At the MACE-MPA-0 (machine-learned potential) level, Ga5NP2As2 (R3m) shows an energy of formation of -0.26 eV/atom.